Simulation summary

* monoclinic ordered Na0.5Li0.5HS [C2], neutral V_S center, 24-atom supercell, referenced to the pure elements: MACE-MPA-0 (machine-learned potential) energy of formation 2.4 eV
* monoclinic CaCo5Zn7 [C2], neutral Zn_Co center (next to 4 Co and 6 Zn), 26-atom supercell, referenced to the pure elements: DFT (r2SCAN) energy of formation -0.2 eV
* SnSi7C2 [Cm], neutral Li interstitial, 30-atom cell, from the pure elements: DFT (r2SCAN) energy of formation 0.3 eV
* tetragonal IrCoNi4Al6 [I4mm], neutral Ni_Al center (next to 6 Al, 2 Co, 2 Ir and 4 Ni), 24-atom supercell, referenced to the pure elements: DFT (LDA) (remark: doubtful: it includes the strain energy of another functional's geometry) energy of formation 1.6 eV
* orthorhombic ordered In0.125Ga0.875P [Amm2], neutral V_P center (site 3 of 4), 32-atom supercell, referenced to the pure elements: hybrid DFT (HSE06) (remark: doubtful: it includes the strain energy of another functional's geometry) energy of formation 3.8 eV
* orthorhombic SnSi5 [Cmc21], neutral V_Sn center, in the silicon-rich limit, using a cell of 36 atoms: DFT (LDA) (remark: doubtful: it includes the strain energy of another functional's geometry) energy of formation 4.2 eV
* rhombohedral SrMg2ScAu4 [R-3m], neutral Mg_Sc center, 32-atom supercell, referenced to the pure elements: MACE-MPA-0 (machine-learned potential) energy of formation 0.6 eV
* cubic La6Al2O [Fm-3m], neutral Al_La center, 36-atom supercell, referenced to the pure elements: MACE-MPA-0 (machine-learned potential) energy of formation 0.2 eV
* CdZn2S3 [Imm2], neutral Zn vacancy, 30-atom cell, from the pure elements: DFT (PBEsol) energy of formation 4.2 eV
* Y2TiPt3Al4 [P-4m2], neutral Al-on-Pt antisite (8-fold site), 30-atom cell, from the pure elements: DFT (PBEsol) energy of formation 1.4 eV
* cubic Y4FeGa12 [Im-3m], neutral V_Ga center (5-fold site), 34-atom supercell, referenced to the pure elements: SevenNet-0 (machine-learned potential) energy of formation 1.1 eV
* MgTi2Pt2CuZn2 [P-4m2], neutral Cu-on-Ti antisite, 32-atom cell, from the pure elements: BEEF-vdW (remark: doubtful: it includes the strain energy of another functional's geometry) energy of formation 0.9 eV
* tetragonal Ca2Rh4InSb3 [P-4m2], neutral V_Sb center (5-fold site), 30-atom supercell, referenced to the pure elements: vdW-DF-C09 (remark: doubtful: it includes the strain energy of another functional's geometry) energy of formation 3.6 eV
* triclinic Pb2Se5 [P1], neutral V_Se center (site 4 of 5), in the lead-rich limit, using a cell of 35 atoms: DFT (LDA) (remark: doubtful: it includes the strain energy of another functional's geometry) energy of formation 0.2 eV
* Ti12NiAl3 [P4/mmm], neutral Al vacancy (site 2 of 2), 32-atom cell, from the pure elements: PET-OMAD-S (machine-learned potential) energy of formation 2.3 eV
* hexagonal Zr2PtGa3 [P63/mmc], neutral Zr_Pt center, 36-atom supercell, referenced to the pure elements: DFT (PBEsol) energy of formation 2.3 eV
* rhombohedral Zr2FeAl3 [R-3m], neutral Zr_Fe center, 24-atom supercell, referenced to the pure elements: MACE-MPA-0 (machine-learned potential) energy of formation 0.8 eV
* tetragonal Ca2Zn3Ga4Al [P-4m2], neutral V_Ca center, 40-atom supercell, referenced to the pure elements: hybrid DFT (HSE06) (remark: doubtful: it includes the strain energy of another functional's geometry) energy of formation 2.8 eV
* rhombohedral Pd3Te8 [R-3], neutral V_Pd center, in the palladium-rich limit, using a cell of 33 atoms: DFT (PBEsol) energy of formation 1.4 eV
* Sc10Ge3As3 [P-62m], neutral Ge-on-As antisite, 32-atom cell, from the pure elements: DFT (PBEsol) energy of formation 0.7 eV
* trigonal TiTa3W2N6 [P3m1], neutral V_N center (site 1 of 6), 48-atom supercell, referenced to the pure elements: DFT (PBEsol) energy of formation 4.4 eV
* monoclinic ordered In0.4Ga0.4Al0.2N [Cm], neutral Ga_i center, 30-atom supercell, referenced to the pure elements: vdW-DF-cx (remark: doubtful: it includes the strain energy of another functional's geometry) energy of formation 6.6 eV
* monoclinic RbLiCdS2 [C2/m], neutral V_Li center, 30-atom supercell, referenced to the pure elements: TM (remark: doubtful: it includes the strain energy of another functional's geometry) energy of formation 3.4 eV
* hexagonal YbCu2 [P63/mmc], neutral V_Cu center (site 1 of 2), in the ytterbium-rich limit, using a cell of 36 atoms: DFT (PBEsol) energy of formation 1.0 eV
* B1 ScP, neutral V_Sc center, in the phosphorus-rich limit, using a cell of 32 atoms: DFT (r2SCAN) energy of formation 3.4 eV
* V2Ni13 [P-1], neutral Ni vacancy (site 4 of 7), 30-atom cell, Ni-rich: DFT (r2SCAN) energy of formation 1.6 eV
* orthorhombic NbCrCo [Amm2], neutral V_Cr center (site 2 of 3), 36-atom supercell, referenced to the pure elements: r²SCAN+rVV10 energy of formation 2.0 eV
* ScTi2Ir9 [P4/mmm], neutral Ir vacancy (site 1 of 4), 48-atom cell, from the pure elements: MACE-MPA-0 (machine-learned potential) energy of formation 2.2 eV
* hexagonal ordered Ta0.75Nb0.25Co3 [P-6m2], neutral Ta_Co center (next to 8 Co, 1 Nb and 3 Ta), 48-atom supercell, referenced to the pure elements: DFT (r2SCAN) (remark: doubtful: the cells may be in different spin or electronic states, so their differences needn't come from the stated change) energy of formation 1.1 eV
* tetragonal Ba2SrMg [P4mm], neutral V_Ba center (13-fold site), 32-atom supercell, referenced to the pure elements: mBEEF energy of formation 1.4 eV
* monoclinic BaTi2AlO6 [Cm], neutral V_Ti center (5-fold site), 30-atom supercell, referenced to the pure elements: hybrid DFT (HSE06) (remark: doubtful: it includes the strain energy of another functional's geometry) energy of formation 6.1 eV
* tetragonal Ta4CoP [P4/mcc], neutral H_i center, 24-atom supercell, referenced to the pure elements: MACE-MPA-0 (machine-learned potential) energy of formation -0.2 eV